Calculated properties

formula	symmetry	method	highest polar longitudinal frequency [cm-1]
triclinic LiC5H3O2N4·2H2O	P1	r2SCAN and r2SCAN+rVV10	3477
triclinic CsSnSe3	P-1	r2SCAN and r2SCAN+rVV10	258
NaY3SiS7	P63	r²SCAN	567
CaMgSi2O6	C2/c	r²SCAN	1120
LiMg4Os2H13	P63/mmc	r²SCAN	2099
monoclinic MnGaF5	C2/c	r2SCAN+U and HSE06	685
monoclinic CsSnCl3	-	r2SCAN and r2SCAN+rVV10	287
cubic BiIrS	P213	r²SCAN	329
hexagonal Nd3CuSnS7	P63	r²SCAN	394
CdZn3O4	P3m1	r²SCAN	581
inverse spinel CuFe2O4	Imma	r2SCAN+U and HSE06	719
CaBi2PdO6	R3	r²SCAN	650
orthorhombic Li2SnTeO6	Pnn2	r²SCAN	785
tetragonal ordered Ge0.5Si0.5S2	I-4	r²SCAN	562
Cs2K2TeO5	P42/mnm	r²SCAN	712
CdI2-type VCl2	P-3m1	r2SCAN+U+rVV10 and HSE06	329
monoclinic FeCrO4F	C2/c	r2SCAN+U and HSE06	1036
BaTe3O7	P21/c	r²SCAN	792
MnAlCrO4 spinel	Imma	r2SCAN+U and HSE06	759
orthorhombic KBaPO4	Pnma	r²SCAN	1099
trigonal ordered AgIn0.5Al0.5O2	P-3m1	r²SCAN	740
orthorhombic Sr2CaAlO4F	Fmmm	r²SCAN	839
cubic Pb2GdAl3O8	Pn-3m	r2SCAN and HSE06	953